Computed values

[HSE06] an O vacancy near the interface of SiO2 on Si(001) (model 3), 2.7 Å into the amorphous SiO2 from interface 1, at a site bonded to 2 Si (remark: one site in one model; a metastable level; not converged with the cell's size; this method missed its lab check): transition level above valence band of Si (+2/+1) = 0.04 eV, transition level below conduction band of Si (+2/+1) = 1.09 eV, transition level above valence band of amorphous SiO2 (+2/+1) = 3.63 eV, transition level below conduction band of amorphous SiO2 (+2/+1) = 3.84 eV